Computed values

Calculations on dissociation of adsorbed Si3H8 into SiH3SiH2SiH2* and H* on the Ru/Si-terminated (110) surface of CsCl-type RuSi at a Cl precoverage of 7.2 nm⁻² (slab cell with a surface area of 0.97 nm²) with harmonic transition-state theory on rev-vdW-DF2 (remark: this method missed its lab check on clean surfaces' barriers; the barrier may be too high, as the path starts above the reactants' lowest state; the saddle has no imaginary mode on a rigid slab; the surface itself rearranges; the layer rearranges into a higher form than its reference, and a lower one may exist; any barrier to entering the layer is left out; the saddle is mainly another motion than the bond's breaking) yield a log10 of the reaction probability per collision from the gas (300 °C, if the layer doesn't block it) of 0.0.
Calculations on Ru(tmm)(CO)3 adsorbed on Al/Ru-terminated RuAl(110) (tmm: trimethylenemethane) with rev-vdW-DF2 (remark: this method missed its lab check; a pose with a barely broken bond is lower; some starts fell apart, so it may be short-lived) yield an adsorption energy (negative if bound) of -3.09 eV and a formation energy (against Ru(s), CH4(g), H2O(g) and H2(g)) of 7.18 eV.
With optB88-vdW on rev-vdW-DF2 geometries, we obtain for an ordered monolayer of the carboxylic acid C11H5F17O2 (R-COOH → RCOO* + H*, R = 1H,1H,2H,2H-perfluorodecyl, H* on a surface anion) on bare tetragonal SrTiO3(001), SrO-ended (remark: not checked against measurements; a small difference, which magnifies errors) a reaction energy per added molecule (on going from 1.65 to 2.20 per nm², negative if favourable) of -2.8 eV and a reaction energy per added molecule (on going from 2.20 to 3.30 per nm², negative if favourable) of -3.3 eV.
Calculations on the surface reaction Ti(CH3)Cl3(ads) + AlI2(ads) → Ti(CH3)Cl2(ads) + AlClI2(ads) on Al-terminated Al3Ti(110) with harmonic transition-state theory on optB88-vdW//rev-vdW-DF2 (remark: the same calculation in rev-vdW-DF2 missed its lab check on barriers) yield a log10 of the forward rate constant in s⁻¹ (200 °C, per site at unit coverages) of 8.4, a log10 of the forward rate constant in s⁻¹ (300 °C, per site at unit coverages) of 9.2, a log10 of the forward rate constant in s⁻¹ (400 °C, per site at unit coverages) of 9.8 and a log10 of the backward rate constant in s⁻¹ (300 °C, per site at unit coverages) of 11.1.
Calculations on a free-standing (10-11) film of 6 cation layers cut from hexagonal (P-3m1) La2O3 (indices based on a 3.9 × 3.9 × 6.1 Å unit cell, 2×1 supercell, coverage of 3 H2O per 55 Å² on each side) with r²SCAN+rVV10 (remark: this method missed its lab check) yield a surface energy (mean of both faces, relative to the crystal and free H2O at 0 K) of -0.31 J/m² and an energy change from the bare film (per H2O taken up, negative if favorable) of -2.051 eV.
With r²SCAN on HSE06 geometries, we obtain for a substitutional Re impurity at the Al site (ReAl) in AlN (charge +2, spin 1, about C3v symmetry, nucleus: N with 1 Re at 1.91 Å and 3 Al at 1.95 to 1.97 Å, 1.91 Å from the atom with the most spin, mean of 3 alike) (remark: in a test radical the isotropic part was over 25% off the all-electron value) an isotropic ¹⁴N hyperfine coupling a of 1.43 MHz and an axial ¹⁴N hyperfine coupling b (A∥ = a + 2b) of 1.75 MHz.
With transition-state theory on ωB97M-V//r²SCAN+rVV10 with a CCSD(T) cluster correction, we obtain for the reaction SiH2Cl* + H* → SiH2* + HCl(g) (elimination from an adsorbed fragment; the group's Cl leaves with the other site's H, and its Si atom bonds to that site) at an atom of a step's edge and a top atom bonded to it (C-SiH2Cl and Si-H) on otherwise H-passivated 4H-SiC(0001) surface with bilayer-high steps (in-plane supercell area 2.62 nm²) (remark: not checked against measurements; the reference surface relaxed to a lower form) a log10 of the rate constant of crossing the barrier in s⁻¹ (1100 °C) of 2.6, a log10 of the rate constant of crossing the barrier in s⁻¹ (1350 °C) of 4.4 and a log10 of the rate constant of crossing the barrier in s⁻¹ (1600 °C) of 5.7.
With HSE06, we obtain for the vacancy-Sn pair (VGa–SnGa) in AsGa (charge -1, spin 1/2, about C1 symmetry, nucleus: As with 3 Ga at 2.45 to 2.46 Å, with the most spin) (remark: probably depends on the cell's size; sensitive to the k-mesh; rough, as it's sensitive to the k-mesh) a quadrupole coupling eQVzz/h of ⁷⁵As of 89.1 MHz and a field-gradient asymmetry η of 0.06.
Calculations on a bilayer of H-WSeTe (Se-W-Te from the bottom) in AbA BaB stacking (stacking listed bottom to top, anions in uppercase) with HSE06 on r²SCAN+rVV10 geometries (remark: not checked against measurements) yield a calculated band gap of 1.11 eV.
Calculations on interstitial Al (Al_i) in Si (q = +2, 1 unpaired spin, defect density 1e20 cm⁻³, without phonon-carrier scattering) with HSE06 (partly with r²SCAN force constants) + T-matrix and Boltzmann transport (remark: the same calculation in r2SCAN missed its lab check on dopants that give free carriers; leaves out scattering by the defect's spin or reorientation) yield a lattice thermal conductivity at 300 K (with only the defect's force-constant change, as if it had no mass) of 134 W/(m K).
With PBEsol, we obtain for the band of the symmetric Si-O stretch of O bonded to two Si (mixed with the skeletal bend at Si bonded to C, Cl and two O; the higher in wavenumber of 2 such; 3 modes per cell) at the reacting site after the step O-H* + O-Si(nPr)Cl2* → (O)2Si(nPr)Cl* + HCl (earlier: Si(nPr)Cl3 binds at O-H and loses Cl as HCl) on amorphous SiO2 with 4.1 OH per nm² (1.5 nm² cell) (remark: one small patch, and a learned potential made the glass; the product may have lower forms) a mean length of the stretching bonds of 1.651 Å.
Calculations on a substitutional Au impurity at the Al site (AuAl) in Al3GaP4 (P-43m) (alloy with ordered site occupancies) with HSE06 yield a highest stable charge of 1 e and a lowest stable charge of -2 e.